Calculated properties

Crystal  Symmetry  Case  Method  Remark  Result
diffusion of the pair of substitutional Sb and a vacancy on Si sites along the coincidence interface of C54 TiSi2(001) with Si-terminated 3C-SiC(111)  -  3 surface cells matched to 7, twisted by 10.7°, SiC under 1.6% and 1% strain, shortest axis taken as a and longest as c  RPBE  the same calculation in r2SCAN missed its lab check; an idealized interface  migration activation energy E_a,m parallel to [110] 1.78 eV; E_m (in-plane, ⊥ [110]) 1.78 eV; excess migration barrier over bulk for the easiest direction 0.87 eV; migration barrier in the easiest direction minus the bulk's, plus the segregation energy -1.02 eV
slab model of the tetragonal HfO₂ (112) surface (P42/nmc, free-standing, 8 cation layers)  -  Miller indices referred to a 3.6 × 3.6 × 5.2 Å cell, 1 HCl adsorbed per 36 Å² surface cell on each side  r2SCAN+rVV10  not checked against measurements; it may have no barrier to the lower form; only metastable  surface stress component parallel to the 5.04 Å lattice vector (positive = tensile) -2.12 N/m; absolute value of the shear surface stress τ_xy with x parallel to the 5.04 Å lattice vector 1.07 N/m
gaseous SnMeF2  -  name: difluoro(methyl)tin  binary-encounter-Bethe (BEB) theory on G0W0 levels//ωB97X-D3(BJ)  not checked against measurements  electron energy at the ionization cross section maximum 86 eV
amorphous HfO2 on amorphous Al2O3  -  O atom (bonded to 1 H at 0.96 Å and 2 Al at 1.89 to 1.99 Å; bonded to the added H; 2.6 Å into the amorphous Al2O3 from the interface) at interstitial H (charge +1; 1.9 Å into the amorphous Al2O3 from the interface) in a stack  PBEsol ΔSCF on HSE06 geometries  atoms' shifts narrowly missed their lab check; one small model of the interface  O 1s CLS vs. the same atom with the defect absent 2.53 eV; O 1s chemical shift due to final-state effects, relative to the same atom in the defect-free system 0.37 eV
Cu  Fm-3m  solute Au on the (111) surface, unreconstructed, with the B step (close-packed, with a triangular microfacet), on the vicinal (332) surface with terraces 11.7 Å wide, one Au per 7.6 Å of step  RPBE on rescaled PBEsol geometries  the same calculation in r2SCAN+rVV10 missed its lab check  energetic preference for the best step site over the best terrace site (positive for accumulation at steps) 0.07 eV; ΔE_step per unit step length (Au, terrace → step) -9 meV/Å; log10 enrichment factor of the preferred step site over the preferred terrace site from dilute-limit Boltzmann statistics at 25 °C 1.2; log10 enrichment factor of the preferred step site over the preferred terrace site from dilute-limit Boltzmann statistics at 200 °C 0.8; log10 enrichment factor of the preferred step site over the preferred terrace site from dilute-limit Boltzmann statistics at 400 °C 0.5
rocksalt tantalum monocarbide  Fm3̄m  Zr-for-Ta substitution paired with a Ta-site vacancy (Zr(Ta)–V(Ta)), ground-state configuration along the migration path  RPBE  a rival form or path lies close; not checked against measurements  lowest principal elastic dipole moment (positive sign: defect expands the lattice) 0.3 eV; median of the three elastic dipole tensor eigenvalues (positive when the crystal tends to expand) 1.3 eV; elastic dipole tensor, max. principal value (> 0 for expansion) 1.3 eV
SiHF₃ on Si-terminated ZrSi₂(021) (cell axes c < a < b)  -  -  optB88-vdW//rev-vdW-DF2  the same calculation in rev-vdW-DF2 missed its lab check  energy of adsorption (negative = exothermic) -0.28 eV; ΔE_f (vs. HF(g), SiH₄(g), H₂(g)) -4.35 eV
one N atom on free-standing graphene with a six-atom hole (one ring) whose 6 rim atoms each carry one H  -  -  rev-vdW-DF2 on r2SCAN+rVV10 geometries  r2SCAN+rVV10 missed the one such barrier measured; bonds of the sheet break open; partly strain, at r2SCAN+rVV10's lattice constant  sheet-crossing barrier E_b referenced to the landing site 0.67 eV; relative energy ΔE at the permeation TS (vs. free atom) -1.15 eV; through-sheet TS energy relative to ½ N₂ 3.96 eV; energy relative to an adatom on the pristine sheet, at the transition state for passing through -0.37 eV
Nb replacing one Si atom at a depth of 3.1 Å in Ni-terminated δ-Ni₂Si(100)  -  axes chosen so that b < a < c  BEEF-vdW on rescaled rev-vdW-DF2 geometries  the same calculation in rev-vdW-DF2 missed its lab check on pure metals; the clean slab may be magnetic  energy to replace one silicon atom with niobium using the elemental solids as reservoirs 1.78 eV
Cu diffusion along the coincidence interface of Ru(0001) with O-terminated α-quartz SiO2(0001)  -  lattices matched 13:4 by surface cells, in-plane rotation 13.9°, SiO₂ lattice strained to fit by -0.9% and -0.9%  PBEsol  the same calculation in r2SCAN missed its lab check; an idealized interface  ΔE_seg (reference: most stable solute site in bulk Ru, negative = segregation favored) -1.00 eV
a single Mn adatom on monolayer WS2 under 1.5% of biaxial tension  -  -  r2SCAN+rVV10  may depend on the cell and k-mesh; functionals disagree on its spin  shortest interatomic distance to S at the equilibrium adsorption site (lowest in energy) 2.51 Å; vertical distance above the outermost atom of the clean surface, at the minimum-energy site 1.66 Å; Bader charge in the most favourable adsorption site 0.72 e; abs(μ_spin) on the adatom (Hirshfeld, lowest site) 5.26 μ_B
amorphous In-Ga-Zn oxide (In:Ga:Zn = 1:4:1)  -  In atom (with a share of the trapped electrons; neighbours O at 2.25, 2.30, 2.35 and 2.44 Å; nearest metal Zn at 3.21 Å; 2.29 Å from the defect) at an O vacancy (charge 0; the missing O was bonded to 1 In, 1 Ga and 1 Zn; nearest metals In at 2.3 Å, Zn at 2.3 Å, Ga at 2.6 Å, Ga at 2.6 Å and Zn at 3.2 Å)  HSE06 on r2SCAN geometries  such values missed their lab check, which had only other elements; a learned potential made the glass; it may ionize in a larger cell; includes a lasting rearrangement of the glass  ¹¹⁵In quadrupole coupling C_Q (eQV_zz/h) 208 MHz; quadrupolar asymmetry parameter η_Q 0.38
clean Mo(211) surface after uptake of 1.0 Br atoms/nm²  -  removal of one surface atom as Mo(g), A = 0.97 nm² per surface cell  RPBE//r2SCAN+rVV10  not checked against measurements; an upper bound; its electronic state is in doubt; r2SCAN+rVV10's magnetism here may be an artefact  removal energy at the easiest site found, with any ligands taken from the surface 6.67 eV
rutile magnesium fluoride  -  Pt interstitial (Ptᵢ), optimal growth conditions for doping, Pt at 0 eV on a chemical-potential scale where the pure element is 0  r2SCAN with HSE06 band edges  a lower state may be missing; an unsure finite-size correction; not checked against measurements  E_f(q = +4, E_F = E_VBM) -4.76 eV; E_f(q = +3, E_F = E_VBM) -3.69 eV; E_f(q = +2, E_F = E_VBM) -1.73 eV
pristine Ir(111)  -  band of the bend of CH bonded to two C and Ir (mixed with the C-C stretch of CH bonded to two C and Ir; the 4th highest in wavenumber of 5 such; 4 modes per cell) at the reacting site before the step C5H5* + H* → CpH (earlier: CpH dissociates at a bond to H), A_cell = 1.0 nm²  PBEsol  such values missed their lab check in r2SCAN+rVV10  intensity-weighted band centre (harmonic) 918 1/cm
wurtzite AlN  P63mc  Si on Al's site next to interstitial N, charge -1, spin 1/2, about C1 symmetry, nucleus: Al with 4 N at 1.86 to 1.90 Å, 4.98 Å from the atom with the most spin  DD-PBE0 on HSE06 geometries  this charge is never the stable one; the isotropic part lacks core polarization  isotropic hyperfine parameter a for ²⁷Al 25.6 MHz; b(²⁷Al) = (A_∥ − A_iso)/2 1.05 MHz